{"formula": "Al2SeS", "case": "isolated sheet, both in-plane lattice constants changed by +3%", "xc": "HSE06@PBE", "remark": "doubtful", "ionization energy [eV]": 6.42}
{"formula": "SnPtS4", "case": "isolated sheet, both in-plane lattice constants changed by +1%", "xc": "LDA", "ionization energy [eV]": 6.36}
{"formula": "Ga2TeSe", "case": "isolated sheet, uniaxially strained by +3% along a shortest lattice vector", "xc": "r²SCAN", "remark": "doubtful", "ionization energy [eV]": 5.83}
{"formula": "Bi4Se3Te3", "case": "sheet", "xc": "revPBE+D3(BJ)", "ionization energy [eV]": 5.56}
{"formula": "ScSnSbS4", "case": "sheet", "xc": "GGA-PBE", "remark": "doubtful", "ionization energy [eV]": 5.36}
{"formula": "SnZrTiS6", "case": "isolated sheet", "xc": "r²SCAN", "ionization energy [eV]": 6.77}
{"formula": "PbTiBr6", "case": "isolated sheet", "xc": "LDA", "ionization energy [eV]": 6.78}
{"formula": "molybdenum diselenide (MoSe2)", "case": "isolated sheet", "xc": "HSEsol", "ionization energy [eV]": 5.83}
{"formula": "SrBi2O4", "case": "sheet", "xc": "HSE06@PBE", "ionization energy [eV]": 5.85}
{"formula": "HfZrSeS3O2", "case": "isolated sheet, both in-plane lattice constants changed by +2%", "xc": "LDA", "remark": "doubtful", "ionization energy [eV]": 5.50}
{"formula": "HfSSe", "case": "isolated sheet, both in-plane lattice constants changed by -0.5%", "xc": "LDA", "ionization energy [eV]": 5.74}
{"formula": "BiSbS3", "case": "isolated sheet, both in-plane lattice constants changed by +0.8%", "xc": "GGA-PBEsol", "remark": "doubtful", "ionization energy [eV]": 6.08}
{"formula": "WSTe", "case": "isolated sheet, both in-plane lattice constants changed by +0.5%", "xc": "r²SCAN", "remark": "doubtful", "ionization energy [eV]": 4.39}
{"formula": "Hf2Zr2Se3S5", "case": "isolated sheet, both in-plane lattice constants changed by +3%", "xc": "HSE06", "ionization energy [eV]": 6.79}
{"formula": "indium monotelluride (InTe)", "case": "isolated sheet, both in-plane lattice constants changed by +1%", "xc": "HSE06", "ionization energy [eV]": 5.78}
{"formula": "VCrCl6", "case": "isolated sheet, uniaxial strain εyy = +1%, y in-plane and ⊥ shortest lattice vector", "xc": "GGA-PBE", "ionization energy [eV]": 5.88}